Simulation summary

Crystal	Symmetry	Case	Theory	Remark	Result	experiment
polar orthorhombic hafnium oxide	Pca2_1, no. 29	C interstitial defect	G0W0 from r2SCAN + r2SCAN relaxation energies	a lower state may be missing; the host's gap may be too narrow; not converged with the cell's size; not checked against measurements	transition level above valence band (0/-1) 3.86 eV; transition level above valence band (-1/-2) 3.96 eV	-
β-silicon carbide	-	substitutional W on the C site	DD-RSH-CAM	spin-orbit coupling matters here, and is left out; less sure for a partly filled d or f shell	transition level above valence band (+2/+1) 1.50 eV; transition level below conduction band (+2/+1) 0.95 eV; transition level above valence band (+1/0) 2.00 eV; transition level below conduction band (+1/0) 0.45 eV	SiC (4H, P63mc): defect level below the conduction band 1.45 eV (for W, deep donor (+/0), approximate optical photoionization threshold, photo-induced absorption threshold)
an adatom of S on free-standing monolayer 1T-ZrS2	-	-	rev-vdW-DF2	such values missed their lab check	transition level above valence band (+2/0) -0.19 eV; transition level below conduction band (+2/0) 1.33 eV; transition level relative to the vacuum level (+2/0) -6.79 eV; transition level above valence band (0/-2) 1.29 eV; transition level below conduction band (0/-2) -0.16 eV; transition level relative to the vacuum level (0/-2) -5.30 eV	-
aluminum nitride (AlN)	-	defect pair of substitutional Be on the Al site and a vacant Al site, M_tot = 2 μ_B at q = +2, M_tot = 1 μ_B at q = +1	DD-r2SCAN	the same atoms are lower as another defect	transition level above valence band (+2/+1) 1.42 eV; transition level below conduction band (+2/+1) 5.22 eV	-
β-silicon nitride	-	H interstitial defect, net magnetization 0 μB (q = +1), 1 μB (q = 0), metastable geometry for q = +1	DD-r2SCAN	one charge is never the lowest (negative U)	transition level above valence band (+1/0) 4.02 eV; transition level below conduction band (+1/0) 2.94 eV	-
Ag adatom on a freestanding 2H-WS2 monolayer	-	-	rev-vdW-DF2	such values missed their lab check	transition level above valence band (+1/0) 0.67 eV; transition level below conduction band (+1/0) 1.20 eV; transition level relative to the vacuum level (+1/0) -5.26 eV; transition level above valence band (0/-1) 1.97 eV; transition level below conduction band (0/-1) -0.11 eV; transition level relative to the vacuum level (0/-1) -3.95 eV	-
cubic Y2O3	Ia-3	vanadium (V, which isn't a vacancy) on Y's site, on the 24d site with 6 O neighbours at a mean 2.28 Å	DD-RSH-CAM	less sure for a partly filled d or f shell; the host's gap may be too wide; this method missed its lab check	transition level above valence band (+2/+1) 2.38 eV; transition level below conduction band (+2/+1) 4.70 eV; transition level above valence band (+1/0) 2.97 eV; transition level below conduction band (+1/0) 4.11 eV; transition level above valence band (0/-1) 5.16 eV; transition level below conduction band (0/-1) 1.92 eV	-
HZO (HfZrO4)	P-1, no. 2	substitutional P on the Hf site, ordered phase of the alloy	DD-RSH-CAM	this method missed its lab check	transition level above valence band (+1/-1) 4.04 eV; transition level below conduction band (+1/-1) 2.47 eV	-
CaF2	Fm-3m	N on F's site	DD-RSH-CAM	the carriers may be the host's own; a charge may not be stable; the host's gap may be too wide	transition level above valence band (+4/+3) 2.91 eV; transition level below conduction band (+4/+3) 10.43 eV; transition level above valence band (+3/+2) 4.63 eV; transition level below conduction band (+3/+2) 8.71 eV	-
gallium nitride (GaN)	-	defect pair of substitutional B on the Ga site and a vacant Ga site, net magnetization 1 μB (q = +2), 0 μB (q = +1), metastable geometry for q = +1	HISS	the same atoms are lower as another defect; the spin is unsure; may be a broken-symmetry spin state; this method missed its lab check	transition level above valence band (+2/+1) 1.05 eV; transition level below conduction band (+2/+1) 3.01 eV	-
γ-InSe	R3m	H on Se's site, on the 3a site with 3 In neighbours at a mean 2.65 Å	r2SCAN+rVV10 with HSE06 band edges	this method missed its lab check	transition level above valence band (+1/-1) 0.68 eV; transition level below conduction band (+1/-1) 0.48 eV	-
C_S in freestanding 1L MoS2 (2H phase, biaxial strain ε = +2%)	-	-	rev-vdW-DF2	such values missed their lab check	transition level above valence band (0/-1) 1.23 eV; transition level below conduction band (0/-1) 0.08 eV; transition level relative to the vacuum level (0/-1) -4.83 eV	-
Zn_Sn in free-standing puckered monolayer SnS	-	-	dielectric-dependent range-separated hybrid r2SCAN	the defect holds the carrier little better than the perfect sheet does; one charge is never the lowest in HSE06 (negative U); a charge is only barely stable; such values missed their lab check	transition level above valence band (0/-1) 2.63 eV; transition level below conduction band (0/-1) 0.45 eV; transition level relative to the vacuum level (0/-1) -3.04 eV; transition level above valence band (-1/-2) 2.63 eV; transition level below conduction band (-1/-2) 0.45 eV; transition level relative to the vacuum level (-1/-2) -3.04 eV	-
ceria (CeO2)	Fm-3m, no. 225	N interstitial defect	r2SCAN with HSE06 band edges	a lower state may be missing; r2SCAN misplaces the host's 4f levels; a charge may not be stable; the carriers may be the host's own; the host's gap may be too narrow	transition level above valence band (-1/-3) 3.59 eV; transition level below conduction band (-1/-3) 0.04 eV	-
hafnium silicate (HfSiO4)	I4_1/amd, no. 141	substitutional B on the Hf site	G0W0 from r2SCAN + r2SCAN relaxation energies	the host's gap may be too narrow; the carriers probably lie mostly on the host's atoms; not converged with the cell's size; not checked against measurements	transition level above valence band (+3/+2) 1.18 eV	-
cubic strontium titanate	-	substitutional Ta on the Ti site	HSE06 + a hydrogenic model with r2SCAN's band mass	spin-orbit coupling matters here, and is left out; less sure for a partly filled d or f shell; the host's gap is unsure; this method missed its lab check	transition level above valence band (+1/0) 3.33 eV; transition level below conduction band (+1/0) 0.00 eV	-
Al7ScN8	Cm, no. 8	substitutional Ni on the Al site, ordered alloy, Wyckoff position 2a, coordinated by 4 N at an average distance of 1.91 Å	G0W0 from r2SCAN + r2SCAN relaxation energies	less sure for a partly filled d or f shell; a charge may not be stable; an unsure finite-size correction; the host's gap may be too narrow; not converged with the cell's size; not checked against measurements	transition level above valence band (-2/-3) 5.84 eV	-
Cl on Se's site beside Cl on Se's site in the same plane in free-standing monolayer 2H-WSe2	-	-	r2SCAN+rVV10+SOC	such values missed their lab check	transition level above valence band (+2/+1) -0.09 eV; transition level below conduction band (+2/+1) 1.50 eV; transition level relative to the vacuum level (+2/+1) -5.18 eV; transition level above valence band (+1/0) 0.65 eV; transition level below conduction band (+1/0) 0.77 eV; transition level relative to the vacuum level (+1/0) -4.44 eV	-
N on O's site in amorphous In-Ga oxide (In:Ga = 1:1)	-	at an O site originally bonded to Ga at 1.89 Å, Ga at 1.92 Å, In at 2.16 Å, Ga at 2.20 Å	HSE06	a learned potential made the glass; not checked against measurements, and a related check on crystals missed; one site in one model; includes a lasting rearrangement of the glass	transition level above valence band (+1/-1) 1.87 eV	-
Ta substituting for Hf in free-standing monolayer 1T-HfSe2	-	-	r2SCAN+rVV10	depends on the cell's size; such values missed their lab check	transition level above valence band (-1/-2) 1.30 eV; transition level below conduction band (-1/-2) -0.34 eV; transition level relative to the vacuum level (-1/-2) -4.60 eV	-
tetragonal perovskite lead titanate	-	substitutional F on the O site, lattice site of multiplicity 1 and Wyckoff letter b, bonded to 1 Ti, bond lengths averaging 1.76 Å	r2SCAN with HSE06 band edges + a polaron self-interaction correction	the host's gap is unsure; this method missed its lab check	transition level above valence band (+1/0) 2.52 eV; transition level below conduction band (+1/0) 0.54 eV	-
diamond-cubic Ge	Fd-3m	Y on Ge's site, in its lowest form at each charge	DD-r2SCAN	-	transition level above valence band (+1/-1) 0.05 eV; pressure coefficient of the transition level's height above the valence band (+1/-1) -9 meV/GPa; pressure coefficient of the transition level's depth below the conduction band (+1/-1) 58 meV/GPa	-
gallium phosphide (GaP)	-	defect pair of substitutional O on the P site and substitutional Zn on the Ga site, M_tot = 0 μ_B at q = 0, M_tot = 1 μ_B at q = -1	r²SCAN	one charge is never the lowest (negative U); this method missed its lab check	transition level above valence band (0/-1) 1.66 eV; transition level below conduction band (0/-1) 0.19 eV	-
Pb2ZrTiO6	R3m	Mo on Ti's site	DD-RSH-CAM	less sure for a partly filled d or f shell	transition level above valence band (+2/+1) 2.20 eV; transition level below conduction band (+2/+1) 2.19 eV	-
α-quartz silica	-	defect pair of substitutional C on the O site and a H interstitial defect, M_tot = 1 μ_B at q = 0, M_tot = 0 μ_B at q = -1	DD-r2SCAN	-	transition level above valence band (0/-1) 7.07 eV; transition level below conduction band (0/-1) 3.51 eV	-
O on Se's site in free-standing monolayer 1T-PtSe2	-	-	r2SCAN+rVV10	such values missed their lab check	transition level above valence band (0/-1) 1.82 eV; transition level below conduction band (0/-1) -0.25 eV; transition level relative to the vacuum level (0/-1) -4.13 eV	-
α-germanium telluride	-	substitutional Ni on the Ge site	r2SCAN+rVV10 with HSE06 band edges	spin-orbit coupling matters here, and is left out; a charge may not be stable; less sure for a partly filled d or f shell; this method missed its lab check	transition level above valence band (0/-2) 0.20 eV; transition level below conduction band (0/-2) 0.52 eV	-
silicon (Si)	-	substitutional Cd dopant	DD-RSH-CAM	a charge may not be stable	transition level above valence band (-1/-2) 0.98 eV; transition level below conduction band (-1/-2) 0.11 eV	Si (Fd-3m): defect level above the valence band 0.55 eV (for Cd, double acceptor, (0/-), substitutional), defect level below the conduction band 0.45 eV (for Cd, double acceptor, (-/--), substitutional)
zinc-blende SiGe	-	B interstitial defect, ordered alloy, total magnetic moment 1 μB for q = 0 and 0 μB for q = -1, metastable configuration for q = 0	r²SCAN	one charge is never the lowest (negative U); this method missed its lab check	transition level above valence band (0/-1) 0.28 eV; transition level below conduction band (0/-1) 0.49 eV	-
single N-for-O substitution in an amorphous oxide with cation composition In:Ga:Zn = 1:4:1	-	at the oxygen site whose three bonds to gallium measured 1.83, 1.92 and 2.15 Å before defect formation	HSE06	a learned potential made the glass; not checked against measurements, and a related check on crystals missed; one site in one model; includes a lasting rearrangement of the glass	transition level above valence band (+1/-1) 1.89 eV	-
vacancy–substitutional complex V_Se–Ta_Mo in a freestanding 2H-MoSe2 sheet	-	-	rev-vdW-DF2	such values missed their lab check	transition level above valence band (0/-1) 0.40 eV; transition level below conduction band (0/-1) 1.09 eV; transition level relative to the vacuum level (0/-1) -5.13 eV; transition level above valence band (-1/-2) 2.24 eV; transition level below conduction band (-1/-2) -0.74 eV; transition level relative to the vacuum level (-1/-2) -3.30 eV	-
baddeleyite (zirconia)	-	Pd interstitial defect	r2SCAN with HSE06 band edges	a lower state may be missing; less sure for a partly filled d or f shell; an unsure finite-size correction; the carriers may be the host's own; a charge may not be stable; the host's gap may be too narrow	transition level above valence band (+4/+3) 0.46 eV; transition level below conduction band (+4/+3) 4.75 eV	-